1. imidazole adsorbed on bare TiN(100), 0.86 intact molecules per nm²: r²SCAN+rVV10 shortest bond from adsorbate N to surface Ti 2.25 Å